- ScAl2N3 (P3m1): DFT-LDA lowest optical phonon at the zone centre (negative if imaginary) 120.7 cm⁻¹
- half-Heusler YPdBi: PET-OMat-S (machine-learned potential) lowest optical phonon at the zone centre (negative if imaginary) 120.5 cm⁻¹